compound; system; functional; remark; calculated smallest direct gap [eV]
InGaSeTe; freestanding sheet, double layer, interlayer rotation 180°, Se at the In top site; PBE0@PBE; -; 1.454
MoSSe; freestanding sheet, bilayer, parallel stacking, Se over Mo; r²SCAN; -; 1.034
InGaS2; freestanding sheet; PBE+D3(BJ); -; 2.121
MoS2; freestanding sheet, 180°-twisted bilayer, S-on-S stacking; LDA; -; 1.829
SnBiSbTe4; freestanding sheet; LDA; -; 0.858
Sb2SSeTe; sheet, two layers, parallel, Te over S; HSE03; doubtful: the step to a band edge, which was taken from another method's bands, may not hold here; 0.417
WSTe; freestanding sheet; GGA-PBE; -; 1.692
GaS; freestanding sheet, double layer, interlayer rotation 180°, S at the Ga top site; PBE+D4; -; 2.168